crystal & symmetry & case & functional & remark & result & lab value \\
\hline
orthorhombic In$_4$GaTe$_5$ & Immm, no. 71 & - & HSE12s & doubtful & near-Fermi-level density of states (DOS, window half-width ≈ 0.2 eV) 0.405 states/eV per atom & - \\
(110)-oriented monoclinic Rh$_2$CoSe$_6$ surface & C2/m, no. 12 & 10.7 Å slab & GGA-PBEsol & - & work function 5.29 eV & - \\
tetragonal BaSr$_2$GaO$_4$F & I4/mcm, no. 140 & cadmium dopant on a gallium site, 1/4 substitution & r²SCAN & - & lattice parameter a 6.904 Å; cell parameter along the c axis 11.67 Å; average distance from the dopant site to its 4 nearest neighbors 2.085 Å; ΔV$_{atom}$/V$_{atom}$ 2.106 % & - \\
Cs2PdS2 & Immm & (010) surface, 11.0 Å film & HSE12s & - & CBM depth below vacuum 2.77 eV & - \\
monoclinic Ni$_2$Fe$_2$CoPd$_2$ & Pm, no. 6 & - & GGA-PBEsol & - & ΔH$_f$ 0.07 eV atom⁻¹ & - \\
tetragonal Y$_2$Cu$_4$GaAl$_3$ & P$\bar{4}$m2, no. 115 & neutral gallium-on-yttrium antisite defect, 30-atom host supercell & r²SCAN & - & mean outward displacement of first-shell atoms from the defect site 0.005 Å; largest atomic shift in the host crystal 0.265 Å & - \\
tetragonal MgTa$_2$Pd$_9$ & P4/mmm, no. 123 & neutral tantalum-on-palladium antisite defect (site 3 of 4), 24-atom host supercell & GGA-PBEsol & - & near-Fermi-level density of states (DOS, window half-width ≈ 0.4 eV) 0.391 states/eV per atom & - \\
Sc5MoN6 & C2/m & (010) surface, 4.7 Å film & rev-vdW-DF2 & - & computed band gap 0.00 eV & - \\
tetragonal Ta$_2$CuAl$_5$ & P4/mmm, no. 123 & neutral aluminum vacancy (next to 6 Al, 2 Cu and 4 Ta), 32-atom host supercell & r2SCAN+SOC & - & near-Fermi-level density of states (DOS, window half-width ≈ 0.4 eV) 0.455 states/eV per atom & - \\
trigonal GaGeO$_3$ & P$\bar{3}$1m, no. 162 & - & GGA-PBEsol & - & m$_h$* (harmonic average over directions) 0.822 m0 & - \\
trigonal ZrTi$_2$Pt$_3$Si$_3$ & P3m1, no. 156 & - & SevenNet-0 (machine-learned potential) & - & shear modulus (VRH average) 20.39 GPa; VRH-averaged elastic modulus E 58.59 GPa; elastic tensor component C$_{11}$ 180.5 GPa; elastic tensor component C$_{12}$ 139.8 GPa; elastic tensor component C$_{13}$ 141.5 GPa; elastic tensor component C$_{33}$ 184.1 GPa & - \\
Sc4CoSb & C2/c & neutral Sb-on-Sc antisite (13-fold site), 24-atom cell, from the pure elements & GGA-PBEsol & - & defect formation enthalpy ΔH$_f$ -1.71 eV & - \\
orthorhombic In$_3$As$_2$Sb & Cmc2$_1$, no. 36 & lead dopant on an indium site (site 3 of 3), dopant: Pb, 16.7% & r²SCAN & - & lattice parameter a 4.467 Å; unit cell dimension b 23.11 Å; cell parameter along the c axis 7.372 Å; average distance from the dopant site to its 4 nearest neighbors 2.859 Å; ΔV$_{atom}$/V$_{atom}$ 3.524 % & - \\
AgAlTe2 & I-42d & Ru substituting for Ag, 1 in 8 & HSE & - & computed largest eigenvalue gap in the neighborhood of the Fermi level 1.823 eV; computed electronic gap between occupied and empty levels 1.823 eV; total spin magnetic moment of the cell 3 μ_B; maximum atom-resolved spin moment 2.272 μ_B & undoped AgAlTe2 (I-42d): band gap 2.27 eV \\
Mg3Pd4In2 & P-3m1 & neutral Pd-on-In antisite, 36-atom cell & r2SCAN+rVV10 & - & near-Fermi-level density of states (DOS, window half-width ≈ 0.4 eV) 0.346 states/eV per atom & - \\
LuWO4 & P2/c & (010) surface, 11.0 Å film & HSE & doubtful & computed band gap 0.37 eV & - \\